Calculated properties

formula; symmetry; case; functional; remark; result
5-atom iridium nucleus on the clean AlN(10-10) surface; -; lowest form found, unreacted with the surface; rev-vdW-DF2; "the same calculation in r2SCAN+rVV10 missed its lab check; a larger cell may hold a lower, longer shape"; "energy per atom to break the cluster up completely into isolated adatoms on the surface 1.67 eV; adatom detachment energy (one atom, final state an isolated adatom) 2.16 eV; energy per atom relative to the bulk metal 2.00 eV; Eb/n relative to isolated gas-phase atoms (positive = bound) 5.71 eV; splitting energy into 3-atom + 2-atom adsorbed clusters 1.80 eV"
gaseous HfMe(OMe)3; -; -; PBE0-D3(BJ); -; "permanent electric dipole moment 1.86 D; E_HOMO -7.14 eV; calculated HOMO-LUMO energy gap 6.81 eV; ZPVE 416.0 kJ/mol; S⦵(298 K) 512 J/(mol K); harmonic frequency of the mode with the highest IR intensity 1224 cm⁻¹"
amorphous SiO2 surface with an OH density of 4.1 nm⁻²; -; reaction O-H* + Ru(C6H6)(chd) → O-Ru(C6H6)(chd·H)* (Ru(C6H6)(chd) = (benzene)(1,3-cyclohexadiene)ruthenium), 1.45 nm² cell, gas at 10 Pa; transition-state theory on rev-vdW-DF2//r2SCAN+rVV10; "this method missed its lab check on sticking probabilities; a lower path may exist; one patch of a glass that a learned potential made; the product can fall back, so it assumes a further step that takes 1 s; the slab has a lower form"; "base-10 logarithm of the per-site net rate in s⁻¹ at 150 °C, assuming no competing reactions -1.8; base-10 logarithm of the per-site net rate in s⁻¹ at 250 °C, assuming no competing reactions -4.4; base-10 logarithm of the per-site net rate in s⁻¹ at 350 °C, assuming no competing reactions -6.1; base-10 logarithm of the per-site net rate in s⁻¹ at 450 °C, assuming no competing reactions -7.4"
Y- and W-codoped o-Hf0.5Zr0.5O2 (Pca2₁), Y at 12.5% and W at 6.25% of the cation sublattice; -; stress-free, one quasi-random Hf13Zr13Y4W2O64 cell, single domain, axis 1 the long one and 3 along the polarization as counted from fluorite; DFT-r2SCAN; not checked against measurements; "stiffness matrix element C11 291 GPa; stiffness matrix element C22 359 GPa; stiffness matrix element C33 358 GPa; stiffness matrix element C23 118 GPa; stiffness matrix element C13 84 GPa; stiffness matrix element C12 111 GPa"
AlMe3 adsorbed on amorphous Si2N2O with 1.7 NH2, 3.4 OH and 3.4 NH per nm²; -; coverage 0.85 per nm², intact; r2SCAN+rVV10; "one small patch, and a learned potential made the glass; the surface is metastable, as it has a lower form"; "shortest interfacial Al-O bond, adsorbate Al to substrate O 1.96 Å; maximum change in Al–C bond length upon adsorption 0.032 Å"
c-Si; -; In at a substitutional site complexed with In at a substitutional site, charge -1, spin 1/2, about D3d symmetry, nucleus: Si with 4 Si at 2.34 to 2.37 Å, 3.71 Å from the atom with the most spin, mean of 6 alike; PBEsol on HSE06 geometries; -; ∫(ρ↑ − ρ↓) dV over the atom's Voronoi cell 0.025 electrons
hexagonal SiC; P6_3mc; 4H polytype, in tension along [2-1-10], other stresses relaxed; DFT-r2SCAN; -; "stored elastic energy at 30% elongation 782.2 meV/atom; stored elastic energy at 32.5% elongation 868.5 meV/atom; stored elastic energy at 35% elongation 952.7 meV/atom; stored elastic energy at 37.5% elongation 1034.3 meV/atom"
β-Si3N4; -; substitutional Cr on the Si site, charge -1, spin 3/2, about Cs symmetry, nucleus: Si with 4 N at 1.70 to 1.75 Å, 3.13 Å from the atom with the most spin, mean of 2 alike; DD-PBE0 on HSE06 geometries; -; ∫(ρ↑ − ρ↓) dV over the atom's Voronoi cell 0.008 electrons
extra Cu atom in porous organosilicate glass (SiCOH) with two methyl groups to three Si; -; charge 0, mean over cells; HSE06 on r2SCAN geometries; "not checked against measurements; the glass is a bond-switching model"; barrier to diffuse 10 Å from its lowest-energy site 0.07 eV
CrB-type ZrPd; -; r2SCAN structure, axes a < c < b; PBEsol + Boltzmann transport with a constant mean free path; "not checked against measurements; the lattice has imaginary phonons at 295 K in one or more functionals"; "relative resistivity change in a transverse magnetic field (orbital effect, averaged over three axes, B times mean free path of 100 T nm) 1.3 %; relative resistivity change in a transverse magnetic field (orbital effect, averaged over three axes, B times mean free path of 1000 T nm) 37 %; longitudinal orbital MR (three-axis average, field × mean free path = 100 T nm) 0.61 %; longitudinal orbital MR (three-axis average, field × mean free path = 1000 T nm) 17 %"
amorphous oxide with a metal composition of In:Ga:Zn = 2:3:1; -; "O atom (bonded to 2 Ga and 1 Zn; to 2 Ga and 2 Zn without the defect; 2.46 Å from the defect) at an O vacancy holding one H (charge +1; as H on metal; the missing O was bonded to 1 In, 2 Ga and 1 Zn; nearest metals Ga at 2.0 Å, Ga at 2.2 Å, Zn at 2.2 Å, In at 2.6 Å and Ga at 2.9 Å)"; DFT-r2SCAN; "not checked against measurements; a learned potential made the glass; includes a lasting rearrangement of the glass; without the cell's charged background, about 0.2 eV higher per unit of positive charge; with the core hole its sign may differ"; "initial-state O 1s core-level binding energy shift relative to the O average in the defect-free film 0.23 eV; initial-state ΔBE(O 1s) vs. the same atom without the defect -0.49 eV"
gas-phase dissociation NbCl5(AsH3)⁺ (in loosely held pieces) → NbCl5 + AsH3⁺; -; -; ωB97M-V//ωB97X-D3(BJ); "not checked against measurements; DFT may falsely share the charge between the ion's pieces"; dissociation energy at 0 K 0.96 eV